Simulation summary

## shorted metal-ferroelectric-metal structure of Pca2_1 Hf0.5Zr0.5O2(001) with V(110) as top and bottom electrodes, 8 cation planes thick, ordered alloy, bcc V strained to fit the film, abrupt single-domain model, polarization counted from cubic fluorite, polarized from bottom to top, with one O moved from the film's outermost layer into the electrode at the top interface, one per 79 Å², neutral cell
LDA on r2SCAN+rVV10 geometries results
remark: the same calculation in r2SCAN+rVV10 missed its lab check
total-energy change for uptake of that oxygen atom by the electrode: 0.15 eV

## shorted MFM stack of RhAl(110)/o-HfO2(001) (Pca21)/RhAl(110), 8 cation planes thick, CsCl-type RhAl strained to fit the film, abrupt single-domain model, polarization counted from cubic fluorite, polarized from bottom to top, with one O moved from the film's outermost layer into the electrode at the top interface, one per 79 Å², neutral cell
r2SCAN+rVV10 results
remark: this method missed its lab check; an electrode reconstructed
total-energy change for uptake of that oxygen atom by the electrode: 2.89 eV

## shorted metal-ferroelectric-metal structure of Pca2_1 ZrO2(001) with W(110) as top and bottom electrodes, 8 cation planes thick, bcc W strained to fit the film, abrupt single-domain model, polarization counted from cubic fluorite, polarized from bottom to top, with one O moved from the film's outermost layer into the electrode at the bottom interface, one per 80 Å², neutral cell
LDA on r2SCAN+rVV10 geometries results
remark: the same calculation in r2SCAN+rVV10 missed its lab check
total-energy change for uptake of that oxygen atom by the electrode: 2.39 eV

## shorted metal-ferroelectric-metal structure of Pca2_1 Hf0.5Zr0.5O2(001) with Rh(110) as top and bottom electrodes, 8 cation planes thick, ordered alloy, fcc Rh strained to fit the film, abrupt single-domain model, polarization counted from cubic fluorite, polarized from bottom to top, with one O moved from the film's outermost layer into the electrode at the bottom interface, one per 79 Å², neutral cell
r2SCAN+rVV10 results
remark: this method missed its lab check; an electrode reconstructed; the defect may be spread over several sites
total-energy change for uptake of that oxygen atom by the electrode: 2.96 eV

## a shorted capacitor of polar (Pca21) Hf0.5Zr0.5O2 (001) between Ta-ended TaC(111) electrodes, 8 cation planes thick, ordered alloy, rock-salt TaC strained to fit the film, abrupt single-domain model, polarization counted from cubic fluorite, polarized from bottom to top, with one O moved from the film's outermost layer into the electrode at the top interface, one per 79 Å², neutral cell
r2SCAN+rVV10 results
remark: this method missed its lab check; an electrode reconstructed; the defect may be spread over several sites
total-energy change for uptake of that oxygen atom by the electrode: 2.68 eV

## orthorhombic (Pca2_1) Hf0.5Zr0.5O2(001) ferroelectric capacitor with O-terminated RuO2(100) electrodes at zero bias, 8 cation planes thick, ordered alloy, rutile RuO2 strained to fit the film, abrupt single-domain model, polarization counted from cubic fluorite, polarized from bottom to top, with one O moved from the film's outermost layer into the electrode at the top interface, one per 79 Å², neutral cell
r2SCAN+rVV10 results
remark: this method missed its lab check; the film became distorted at an interface
total-energy change for uptake of that oxygen atom by the electrode: 4.96 eV

## shorted metal-ferroelectric-metal structure of Pca2_1 ZrO2(001) with Mo(110) as top and bottom electrodes, 8 cation planes thick, bcc Mo strained to fit the film, abrupt single-domain model, polarization counted from cubic fluorite, polarized from bottom to top, with one O moved from the film's outermost layer into the electrode at the top interface, one per 80 Å², neutral cell
RPBE on r2SCAN+rVV10 geometries results
remark: the same calculation in r2SCAN+rVV10 missed its lab check
total-energy change for uptake of that oxygen atom by the electrode: 2.44 eV

## a shorted capacitor of polar (Pca21) Hf0.5Zr0.5O2 (001) between Hf-ended HfN(111) electrodes, 8 cation planes thick, ordered alloy, rock-salt HfN strained to fit the film, abrupt single-domain model, polarization counted from cubic fluorite, polarized from bottom to top, with one O moved from the film's outermost layer into the electrode at the top interface, one per 79 Å², neutral cell
spin-polarized r2SCAN+rVV10 on geometries relaxed without spin results
remark: the same calculation in r2SCAN+rVV10 missed its lab check; the electrode is strained by up to 5.3%; the film became distorted at an interface
total-energy change for uptake of that oxygen atom by the electrode: 6.52 eV